DFT results

r²SCAN gives BaZnGa (Cmce, No. 64) an electrons per atom (filled shells, Ba 5p) of 6.0, a band centre from the Fermi level (filled shells, Ba 5p) of -13.77 eV, an electrons per atom (filled shells, Zn 3d) of 10, a band centre from the Fermi level (filled shells, Zn 3d) of -7.23 eV, an electrons per atom (filled shells, Ga 4s) of 1.5 and a band centre from the Fermi level (filled shells, Ga 4s) of -5.92 eV. r²SCAN gives YZrCo8B2 (Cmmm) an electrons per atom (filled shells, B 2p) of 2.8 and a band centre from the Fermi level (filled shells, B 2p) of -4.32 eV. r2SCAN+rVV10 predicts that CsCu₃TiSe₄ (P2₁/m, No. 11) has an electrons per atom (filled shells, Cs 5p) of 6.0, a band centre from the valence band top (filled shells, Cs 5p) of -8.53 eV, an electrons per atom (filled shells, Cu 3d) of 9.7, a band centre from the valence band top (filled shells, Cu 3d) of -2.31 eV, an electrons per atom (filled shells, Ti 3d) of 2.8 and a band centre from the valence band top (filled shells, Ti 3d) of -2.47 eV. r²SCAN predicts that Pd3In2Sb2 (P21/c) has an electrons per atom (filled shells, Pd 4d) of 9.3, a band centre from the Fermi level (filled shells, Pd 4d) of -3.44 eV, an electrons per atom (filled shells, In 5s) of 1.3, a band centre from the Fermi level (filled shells, In 5s) of -5.23 eV, an electrons per atom (filled shells, In 5p) of 1.8 and a band centre from the Fermi level (filled shells, In 5p) of -3.07 eV. r2SCAN+rVV10 predicts that SeI₂ (Fd3̄m, No. 227) has an electrons per atom (filled shells, Se 4p) of 4.1, a band centre from the valence band top (filled shells, Se 4p) of -3.00 eV, an electrons per atom (filled shells, I 5p) of 5.0 and a band centre from the valence band top (filled shells, I 5p) of -1.80 eV. r2SCAN+rVV10 gives Sr8Bi5I (I-4) an electrons per atom (filled shells, Bi 6s) of 1.8, a band centre from the valence band top (filled shells, Bi 6s) of -9.86 eV, an electrons per atom (filled shells, Bi 6p) of 4.9, a band centre from the valence band top (filled shells, Bi 6p) of -1.30 eV, an electrons per atom (filled shells, I 5p) of 5.7 and a band centre from the valence band top (filled shells, I 5p) of -4.79 eV. r2SCAN+U predicts that Nb4VO12 (P1) has an electrons per atom (filled shells, Nb 4d) of 2.5, a band centre from the valence band top (filled shells, Nb 4d) of -4.64 eV, an electrons per atom (filled shells, V 3d) of 2.9, a band centre from the valence band top (filled shells, V 3d) of -3.38 eV, an electrons per atom (filled shells, O 2p) of 4.8 and a band centre from the valence band top (filled shells, O 2p) of -3.40 eV. r²SCAN predicts that Mg₁₆InAl₁₂ (Cm, No. 8) has an electrons per atom (filled shells, In 5s) of 1.4, a band centre from the Fermi level (filled shells, In 5s) of -5.67 eV, an electrons per atom (filled shells, In 5p) of 2.8, a band centre from the Fermi level (filled shells, In 5p) of -3.43 eV, an electrons per atom (filled shells, Al 3p) of 3.0 and a band centre from the Fermi level (filled shells, Al 3p) of -3.30 eV. r²SCAN gives Sr3Th3PuN8 (R-3m) an electrons per atom (filled shells, Th 6d) of 1.7, a band centre from the valence band top (filled shells, Th 6d) of -2.67 eV, an electrons per atom (filled shells, Th 5f) of 0.7, a band centre from the valence band top (filled shells, Th 5f) of -1.84 eV, an electrons per atom (filled shells, Pu 6d) of 1.8 and a band centre from the valence band top (filled shells, Pu 6d) of -3.00 eV. r²SCAN predicts that AcScTeO₆ (P312, No. 149) has an electrons per atom (filled shells, Sc 3d) of 1.1, a band centre from the valence band top (filled shells, Sc 3d) of -2.13 eV, an electrons per atom (filled shells, Ac 6d) of 1.0, a band centre from the valence band top (filled shells, Ac 6d) of -2.34 eV, an electrons per atom (filled shells, Ac 5f) of 0.4 and a band centre from the valence band top (filled shells, Ac 5f) of -1.70 eV. r²SCAN predicts that Na₂MgZnF₆ (P2₁/c, No. 14) has an electrons per atom (filled shells, Zn 3d) of 10, a band centre from the valence band top (filled shells, Zn 3d) of -2.36 eV, an electrons per atom (filled shells, F 2p) of 5.8 and a band centre from the valence band top (filled shells, F 2p) of -1.99 eV. r²SCAN gives Ba₂AgAl₄Si₃ (P4̄m2, No. 115) an electrons per atom (filled shells, Si 3p) of 3.2 and a band centre from the Fermi level (filled shells, Si 3p) of -3.52 eV. r2SCAN+U gives MnTiGeO₆ (P4₂nm, No. 102) an electrons per atom (filled shells, Mn 3d) of 4.7, a band centre from the valence band top (filled shells, Mn 3d) of -4.44 eV, an electrons per atom (filled shells, Ti 3d) of 1.8, a band centre from the valence band top (filled shells, Ti 3d) of -3.84 eV, an electrons per atom (filled shells, Ge 4s) of 0.6 and a band centre from the valence band top (filled shells, Ge 4s) of -8.21 eV. r2SCAN+rVV10 gives RbNa₂Ag₃As₂ (R3̄m, No. 166) an electrons per atom (filled shells, As 4p) of 4.4 and a band centre from the valence band top (filled shells, As 4p) of -1.92 eV. r²SCAN predicts that FeNiAl₂ (Fm3̄m, No. 225) has an electrons per atom (filled shells, Fe 3d) of 7.1, a band centre from the Fermi level (filled shells, Fe 3d) of -1.63 eV, an electrons per atom (filled shells, Ni 3d) of 8.9, a band centre from the Fermi level (filled shells, Ni 3d) of -2.40 eV, an electrons per atom (filled shells, Al 3p) of 2.4 and a band centre from the Fermi level (filled shells, Al 3p) of -4.22 eV. r²SCAN gives Co₃Ni₃Cu (P6₃/m, No. 176) an electrons per atom (filled shells, Co 3d) of 7.7, a band centre from the Fermi level (filled shells, Co 3d) of -3.00 eV, an electrons per atom (filled shells, Ni 3d) of 8.8, a band centre from the Fermi level (filled shells, Ni 3d) of -2.42 eV, an electrons per atom (filled shells, Cu 3d) of 9.7 and a band centre from the Fermi level (filled shells, Cu 3d) of -3.56 eV. r²SCAN predicts that Ca₄InGa₃ (Pmm2, No. 25) has an electrons per atom (filled shells, Ga 4p) of 2.8 and a band centre from the Fermi level (filled shells, Ga 4p) of -1.64 eV. r2SCAN+rVV10 gives Ta₃SBr₇ (Cm, No. 8) an electrons per atom (filled shells, Ta 5d) of 3.9, a band centre from the valence band top (filled shells, Ta 5d) of -2.74 eV, an electrons per atom (filled shells, S 3p) of 4.3, a band centre from the valence band top (filled shells, S 3p) of -3.45 eV, an electrons per atom (filled shells, Br 4p) of 5.2 and a band centre from the valence band top (filled shells, Br 4p) of -3.89 eV. r2SCAN+U gives LaFeIrO₆ (P312, No. 149) an electrons per atom (filled shells, La 5d) of 1.0, a band centre from the valence band top (filled shells, La 5d) of -3.34 eV, an electrons per atom (filled shells, La 4f) of 0.2, a band centre from the valence band top (filled shells, La 4f) of -2.13 eV, an electrons per atom (filled shells, Fe 3d) of 5.6 and a band centre from the valence band top (filled shells, Fe 3d) of -5.75 eV. r²SCAN predicts that YMgRhPd (F-43m) has an electrons per atom (filled shells, Y 4d) of 2.2, a band centre from the Fermi level (filled shells, Y 4d) of -2.80 eV, an electrons per atom (filled shells, Rh 4d) of 8.6, a band centre from the Fermi level (filled shells, Rh 4d) of -2.26 eV, an electrons per atom (filled shells, Pd 4d) of 9.4 and a band centre from the Fermi level (filled shells, Pd 4d) of -3.52 eV. r2SCAN+rVV10 gives TiTa₂S₆ (C2/m, No. 12) an electrons per atom (filled shells, Ti 3d) of 2.7, a band centre from the Fermi level (filled shells, Ti 3d) of -3.45 eV, an electrons per atom (filled shells, Ta 5d) of 3.7, an electrons per atom (filled shells, S 3p) of 4.5 and a band centre from the Fermi level (filled shells, S 3p) of -3.85 eV. r2SCAN+rVV10 gives BiSn₄Te₂Se (P2/m, No. 10) an electrons per atom (filled shells, Sn 5p) of 2.0, an electrons per atom (filled shells, Te 5s) of 1.8, a band centre from the Fermi level (filled shells, Te 5s) of -11.48 eV, an electrons per atom (filled shells, Te 5p) of 4.3, a band centre from the Fermi level (filled shells, Te 5p) of -3.03 eV and an electrons per atom (filled shells, Se 4p) of 4.5. r2SCAN+U+rVV10 gives KCoMoCl6 (C2) an electrons per atom (filled shells, Cl 3p) of 5.5 and a band centre from the valence band top (filled shells, Cl 3p) of -2.41 eV. r2SCAN+rVV10 predicts that C₁₀H₁₂O₃N₂ (P1, No. 1) has an electrons per atom (filled shells, C 2p) of 2.7, a band centre from the valence band top (filled shells, C 2p) of -4.17 eV, an electrons per atom (filled shells, H 1s) of 0.7, a band centre from the valence band top (filled shells, H 1s) of -5.12 eV, an electrons per atom (filled shells, O 2p) of 4.5 and a band centre from the valence band top (filled shells, O 2p) of -3.27 eV. r²SCAN gives TiVP₂ (P3̄m1, No. 164) an electrons per atom (filled shells, Ti 3d) of 2.9, a band centre from the Fermi level (filled shells, Ti 3d) of -2.50 eV, an electrons per atom (filled shells, V 3d) of 3.9, a band centre from the Fermi level (filled shells, V 3d) of -2.13 eV, an electrons per atom (filled shells, P 3p) of 3.8 and a band centre from the Fermi level (filled shells, P 3p) of -3.69 eV. r²SCAN predicts that Ni₃InTe₂ (I4/mmm, No. 139) has an electrons per atom (filled shells, Ni 3d) of 8.9, a band centre from the Fermi level (filled shells, Ni 3d) of -2.10 eV, an electrons per atom (filled shells, In 5s) of 1.5, a band centre from the Fermi level (filled shells, In 5s) of -5.17 eV, an electrons per atom (filled shells, In 5p) of 1.8 and an electrons per atom (filled shells, Te 5s) of 1.8. r²SCAN gives Cr₃Te₂S₂ (C2/m, No. 12) an electrons per atom (filled shells, Cr 3d) of 4.8, a band centre from the Fermi level (filled shells, Cr 3d) of -2.67 eV, an electrons per atom (filled shells, Te 5s) of 1.8, a band centre from the Fermi level (filled shells, Te 5s) of -11.77 eV, an electrons per atom (filled shells, Te 5p) of 4.5 and a band centre from the Fermi level (filled shells, Te 5p) of -3.34 eV. r2SCAN+rVV10 predicts that Ba4BiSbN (I4mm) has an electrons per atom (filled shells, Sb 5s) of 1.8, a band centre from the Fermi level (filled shells, Sb 5s) of -7.58 eV, an electrons per atom (filled shells, Sb 5p) of 4.8, a band centre from the Fermi level (filled shells, Sb 5p) of -0.72 eV, an electrons per atom (filled shells, N 2p) of 4.5 and a band centre from the Fermi level (filled shells, N 2p) of -1.50 eV. r2SCAN+U gives NaU(SO₄)₂·H₂O (P3₂21, No. 154) an electrons per atom (filled shells, S 3p) of 1.2, a band centre from the valence band top (filled shells, S 3p) of -9.64 eV, an electrons per atom (filled shells, O 2p) of 4.7 and a band centre from the valence band top (filled shells, O 2p) of -6.27 eV. r2SCAN+rVV10 gives Ba2MnScTe5 (Cmc21) an electrons per atom (filled shells, Te 5s) of 1.8, a band centre from the Fermi level (filled shells, Te 5s) of -10.27 eV, an electrons per atom (filled shells, Te 5p) of 5.0 and a band centre from the Fermi level (filled shells, Te 5p) of -1.82 eV. r²SCAN gives Cu4Au3 (I4/mmm) an electrons per atom (filled shells, Cu 3d) of 9.8, a band centre from the Fermi level (filled shells, Cu 3d) of -2.69 eV, an electrons per atom (filled shells, Au 5d) of 9.8 and a band centre from the Fermi level (filled shells, Au 5d) of -4.65 eV. r²SCAN gives CaCu₂Sn₂ (C2/m, No. 12) an electrons per atom (filled shells, Cu 3d) of 9.8, a band centre from the Fermi level (filled shells, Cu 3d) of -3.28 eV, an electrons per atom (filled shells, Sn 5s) of 1.6, a band centre from the Fermi level (filled shells, Sn 5s) of -7.40 eV, an electrons per atom (filled shells, Sn 5p) of 3.3 and a band centre from the Fermi level (filled shells, Sn 5p) of -2.79 eV.